Within rev-vdW-DF2, adsorbed SiH3SiH2SiH2 on the Si-terminated (111) surface of C54-phase TiSi2 at a N(CH3)2 precoverage of 3.7 nm⁻² (supercell area of 1.36 nm²) (remark: the layer rearranges into a higher form than its reference, and a lower one may exist; an adsorbed state may be short-lived) is found to have an adsorbate net charge from Bader charge analysis of -0.38 e, an adsorption-induced work function change of 0.60 eV and a maximum harmonic vibrational wavenumber of the adsorbate of 2142 1/cm.
Within r2SCAN, Ga_Al near the Al2O3/cation-terminated In0.5Ga0.5As(001) interface (2.0 Å into the amorphous Al2O3 from interface 2, the lower cation-terminated (001) face of In0.5Ga0.5As against Al2O3, at a site bonded to 4 O) (remark: one site in one model; shallow levels aren't counted; includes a wider rearrangement of the stack) is found to have a stable charge state across the In0.5Ga0.5As band gap of 0.00 e.
Within optB88-vdW//rev-vdW-DF2, the decomposition of Al(C2H5)3* to Al(C2H5)2* + C2H5* on C2H5-covered Al/Ir-terminated IrAl(110) at 3.9 C2H5/nm² (supercell area of 1.02 nm²) (remark: the same calculation in rev-vdW-DF2 missed its lab check on clean surfaces' barriers; an adsorbed state may be short-lived; it may split as it lands) is found to have a forward activation barrier from the adsorbed reactant of 0.26 eV.
Within r2SCAN with a full core hole, an O atom (of a hydroxyl; neighbours In at 2.11 Å (which has 5 O), In at 2.28 Å (6 O); H at 0.994 Å; 0.99 Å from the defect) at interstitial H (charge +1; as a hydroxyl; nearest metals Zn at 2.5 Å, In at 2.6 Å, In at 2.6 Å, Zn at 2.7 Å and In at 2.8 Å) in amorphous In-Zn oxide (In:Zn = 2:1) (1 eV broadening, energy scale calibrated to ZnO's measured peak) (remark: not checked against measurements; a learned potential made the glass) is found to have a maximum cross-section σ_max of the 1st of 2 O K-edge absorption peaks of 0.63 Mb and a X-ray absorption cross-section σ at the 2nd of 2 O K-edge peaks of 1.67 Mb.
Within PBE0-D3(BJ)//ωB97X-D3(BJ), the gas-phase ligand exchange Co(acac)2 + SiCl4 → Co(acac)Cl + SiCl3OC(CH3)(CHC(CH3)(O)) (acac: acetylacetonate) (remark: not checked against measurements) is found to have a transition-state enthalpy (298 K, quartet, step 2 of 2) relative to infinitely separated reactants of 7.8 kJ/mol.
Within r2SCAN, a free-standing [111] NW (diameter 1.52 nm) of iridium (Ir) [Fm-3m, #225] (85-atom repeat unit) is found to have a N(EF) of 1.10 states/(eV atom).
Within HISS, an O vacancy near the interface of nitrided SiO2 on 4H-SiC(11-20) (5.3 Å from interface 1 in a-SiO2, coordinated by 2 Si) (remark: one site in one model; a metastable level in HSE06; the same calculation in HSE06 missed its lab check) is found to have an ε(+2/+1) − E_VBM, 4H-SiC of 0.32 eV.
An O atom (bonded to 3 Zr at 2.07 to 2.24 Å; 2.3 Å from the defect's centre; 4.7 Å into the amorphous ZrO2 from the other interface) at an O vacancy (charge +2; 5.5 Å into the amorphous ZrO2 from the interface) in a stack of amorphous ZrO2 on amorphous Al2O3 was studied in r2SCAN ΔSCF on HSE06 geometries (remark: atoms' shifts narrowly missed their lab check; one small model of the interface; includes a wider rearrangement of the stack), where its EB − ⟨EB⟩ for O 1s (average taken inside the amorphous ZrO2 without the defect) equals 0.43 eV.